Computed values

formula; space group; method; remark; result
Nb2ReV; P2/m, monoclinic; PBEsol; -; "shortest distance from Re to its first shell of neighbours 2.699 Å; longest distance from Re to its first shell of neighbours 2.755 Å"
SnReSe4; P2/m; rev-vdW-DF2; doubtful: the run may have ended in a false, metastable or unconverged electronic or spin state; "shortest distance from Re to its first shell of neighbours 2.485 Å; longest distance from Re to its first shell of neighbours 2.551 Å"
Mo2Re2S5Se3; Pm; PBE+D3(BJ); -; "shortest distance from Re to its first shell of neighbours 2.365 Å; longest distance from Re to its first shell of neighbours 2.539 Å"
As4KRbRe4; C2/m, monoclinic; LDA; -; "shortest distance from Re to its first shell of neighbours 2.470 Å; longest distance from Re to its first shell of neighbours 2.825 Å"
O6ReW; P4/mmm, tetragonal; PBE; doubtful; shortest distance from Re to its first shell of neighbours 1.887 Å
Re2S4Se3TeW2; Pm, monoclinic; PBE+D3(BJ); -; "shortest distance from Re to its first shell of neighbours 2.362 Å; longest distance from Re to its first shell of neighbours 2.951 Å"